DFT results

1. free-standing GeO<sub>2</sub> in the rutile structure (P42/mnm, (110) slab, thickness = 4 cation layers), after in-plane lattice relaxation, areas referred to the as-cut slab, bare surfaces: PBEsol on r²SCAN+rVV10 geometries (remark: not checked against measurements) surface energy γ (mean of both faces) 0.96 J/m², energy relative to bulk rutile (P42/mnm) 268.7 meV per cation, magnitude of the vacuum-level offset between the two faces 0.00 eV
2. M-phase (P21/c) Hf<sub>0.5</sub>Zr<sub>0.5</sub>O<sub>2</sub> (-111) film with 6 layers of metal ions and vacuum on both sides, alternating planes of hafnium and zirconium, 2 by 1 cell, pristine surfaces: one-shot HSE06 on r²SCAN+rVV10 orbitals and geometries (remark: not checked against measurements) surface energy γ (mean of both faces) 1.08 J/m², energy difference E − E<sub>m</sub> (m: bulk monoclinic P21/c phase) 247.4 meV per cation
3. 10-cation-layer free-standing (100) slab of α-PbO<sub>2</sub>-structured SnO<sub>2</sub> (Pbcn), hkl relative to a 4.7 Å × 5.7 Å × 5.2 Å cell, unpassivated: r²SCAN on r²SCAN+rVV10 geometries (remark: not checked against measurements) surface energy γ (mean of both faces) 1.91 J/m², energy relative to bulk rutile (P42/mnm) 408.4 meV per cation, energy of the parent bulk crystal relative to bulk rutile (P42/mnm) 50.4 meV per cation, magnitude of the vacuum-level offset between the two faces 0.00 eV
4. unsupported ultrathin film of alpha-phase Al<sub>2</sub>O<sub>3</sub> (corundum, R-3c) consisting of 12 cation layers parallel to (10-10), planes indexed in a 4.8 Å × 4.8 Å × 13.0 Å cell, peroxide-type O adatom coverage of 2 per 62 Å² cell on each face: LDA on r²SCAN+rVV10 geometries (remark: not checked against measurements) surface energy γ (mean of both faces, relative to the crystal and free O2 at 0 K) 2.25 J/m², total energy minus the energies of α-phase bulk (corundum, R-3c) and isolated O<sub>2</sub> at 0 K 361.1 meV per cation, adsorption energy per O atom as peroxide, relative to the bare film and O<sub>2</sub> (negative if favorable) -0.657 eV, magnitude of the vacuum-level offset between the two faces 0.00 eV
5. a free-standing (100) film of 6 cation layers cut from polar orthorhombic (Pca21) HfO2, polar axis c, with 1 × (O replaced by 2 F) on each face per 25 Å² cell: one-shot HSE06 on r²SCAN+rVV10 orbitals and geometries (remark: not checked against measurements) surface energy γ (mean of both faces, relative to the crystal and free HF and H2O at 0 K) -0.01 J/m², ΔE vs. bulk m-phase (P21/c) and free HF and H<sub>2</sub>O at 0 K 69.9 meV per cation, polymorph energy of the bulk from which the slab was cut, measured from the monoclinic (P21/c) bulk 71.9 meV per cation, E<sub>sub</sub> per substitution of 2 F for one O on the pristine slab, using HF and producing H<sub>2</sub>O (negative when energetically favoured) -2.426 eV, ionization energy shift with respect to the bare film (referenced to the bulk band edge, average of both faces) 0.25 eV
6. hexagonal Si<sub>2</sub>V(10-12) slab (space group #180), outer planes as cut: V/VSi/Si/Si2 at depths of 0.0/0.4/0.8/1.2 Å: optB88-vdW//rev-vdW-DF2 (remark: not checked against measurements) surface energy γ (at mid-range chemical potentials) 2.69 J/m²
7. cubic AlIr(100) slab (space group #221), outer planes as cut: Al/Ir/Al/Ir at depths of 0.0/1.5/3.0/4.5 Å: optB88-vdW//rev-vdW-DF2 (remark: not checked against measurements) surface energy γ (at mid-range chemical potentials) 2.60 J/m²
8. unsupported (110) nanosheet of 10 cation layers taken from cubic rock-salt MgO (Fm-3m), 2 by 2 cell, each surface having taken up 1 NH<sub>3</sub> for every 50 Å²: one-shot HSE06 on r²SCAN+rVV10 orbitals and geometries (remark: not checked against measurements) surface energy γ (mean of both faces, relative to the crystal and free NH3 at 0 K) 1.82 J/m², energy relative to the bulk rock salt (Fm-3m) phase and free NH3 at 0 K 281.8 meV per cation, mean NH<sub>3</sub> uptake energy per molecule, relative to the adsorbate-free film (negative if downhill) -1.823 eV
9. freestanding (101)-oriented ZrO<sub>2</sub> thin film 8 cation layers thick, cut from the ferroelectric orthorhombic Pca2_1 phase, ε<sub>biaxial</sub> = +1.5%, 1 OH⁻(ads) on P+ and 1 H⁺(ads) on P− per cell of area 38 Å², polar axis ∥ [001]: r²SCAN+rVV10 (remark: not checked against measurements) surface energy γ (mean of both faces, relative to the equally strained crystal and free H2O at 0 K) 1.42 J/m², energy relative to the bulk monoclinic (P21/c) phase without strain and free H2O at 0 K 475.7 meV per cation, bulk energy change from the unstrained monoclinic (P21/c) phase to the parent crystal at the slab's strain 51.6 meV per cation, total-energy change per pair of compensating surface charges, relative to the bare film, with H<sub>2</sub>O consumed (negative if favored) -3.123 eV
10. unsupported slab model of β-Ga<sub>2</sub>O<sub>3</sub>(-201) built from 6 cation layers of the C2/m crystal, planes indexed in a 12.2 × 3.0 × 5.8 Å lattice, (2×1) surface mesh, loading of 4 HF/45 Å² on each face: r²SCAN+rVV10 (remark: not checked against measurements) surface energy γ (mean of both faces, relative to the crystal and free HF at 0 K) -0.91 J/m², energy relative to the bulk β (C2/m) phase and free HF at 0 K -213.0 meV per cation, mean HF uptake energy per molecule, relative to the adsorbate-free film (negative if downhill) -1.543 eV
11. hexagonal Al<sub>5</sub>W(10-11) slab (space group #182), outer planes as cut: Al/Al/Al/Al at depths of 0.0/0.3/0.6/0.9 Å, number 2 by rising energy of 2 such terminations, which differ deeper down: RPBE//rev-vdW-DF2 (remark: not checked against measurements) surface energy γ (at mid-range chemical potentials) 1.43 J/m²
12. NiSi2, (331) surface, fluorite structure, unreconstructed, terrace ending in a whole Si-Ni-Si layer, vicinal to (111), lowest-energy edge termination in PBEsol at midway chemical potentials, whose least coordinated atom is Ni with 6 neighbours, stoichiometric: r²SCAN+rVV10 on rescaled PBEsol geometries (remark: not checked against measurements) surface energy γ 1.47 J/m²
13. RhSi (space group Pnma), (201) surface, outer planes as cut: RhSi/Rh/Si/Si at depths of 0.0/0.3/0.6/1.0 Å, axes: 5.6 × 3.1 × 6.4 Å: r²SCAN+rVV10//rev-vdW-DF2 (remark: not checked against measurements) surface energy γ 2.73 J/m²
14. free-standing slab model of the anatase (I41/amd) TiO<sub>2</sub> (110) surface containing 6 cation layers, pristine surface: one-shot HSE06 on r²SCAN+rVV10 orbitals and geometries (remark: not checked against measurements) surface energy γ (mean of both faces) 1.16 J/m²
15. 3-cation-layer CeO<sub>2</sub>(110) slab (fluorite, Fm-3m) in vacuum, pristine surface: HSE06 on r²SCAN+rVV10 geometries (remark: not checked against measurements) surface energy γ (mean of both faces) 1.27 J/m², energy relative to the bulk cubic (fluorite, Fm-3m) phase 1102.3 meV per cation, magnitude of the vacuum-level offset between the two faces 0.00 eV
16. tetragonal Al<sub>3</sub>Zr(103) slab (space group #139), outer planes as cut: Al/Al/Zr/Al at depths of 0.0/0.4/0.8/1.2 Å, axes: 4.0 × 4.0 × 17.3 Å: optB88-vdW//rev-vdW-DF2 (remark: not checked against measurements) surface energy γ (at mid-range chemical potentials) 2.04 J/m²
17. monoclinic AlCu(110) slab (space group #12), outer planes as cut: Cu/Cu/Al/Cu at depths of 0.0/0.4/0.6/1.0 Å, axes: 12.1 × 4.1 × 6.9 Å: RPBE//rev-vdW-DF2 (remark: not checked against measurements) surface energy γ (at mid-range chemical potentials) 1.46 J/m²
18. cubic Cu(132) slab (space group #225), unreconstructed (111) vicinal: DFT (PBEsol) (remark: not checked against measurements) surface energy γ 1.92 J/m²; vs experiment: Cu (fcc, Fm-3m): mean surface energy 1.75 J/m²
19. cubic CoSi(310) slab (space group #198), outer planes as cut: Co/Si/Si/Co at depths of 0.0/0.1/0.3/0.5 Å: rev-vdW-DF2 (remark: not checked against measurements) surface energy γ 2.27 J/m²
20. tetragonal Al<sub>3</sub>Ta(112) slab (space group #139), axes: 3.8 × 3.8 × 8.6 Å: r²SCAN+rVV10//rev-vdW-DF2 (remark: not checked against measurements) surface energy γ 2.01 J/m²
21. PtAl2 (space group Fm-3m), (111) surface, outer planes as cut: Al/Al/Pt/Al at depths of 0.0/1.7/2.6/3.4 Å: rev-vdW-DF2 (remark: not checked against measurements) surface energy γ (at mid-range chemical potentials) 2.07 J/m², surface energy γ (Al-poor limit) 2.26 J/m², surface energy γ (Al-rich limit) 1.87 J/m²
22. unsupported (110) nanosheet of 3 cation layers taken from cubic rock-salt AlN (Fm-3m), pristine surface: LDA on r²SCAN+rVV10 geometries (remark: not checked against measurements; unsure, as the film's gap is nearly or fully closed in r2SCAN+rVV10) surface energy γ (mean of both faces) 3.91 J/m², excess energy over wurtzite bulk (P63mc) 2057.1 meV per cation, magnitude of the vacuum-level offset between the two faces 0.00 eV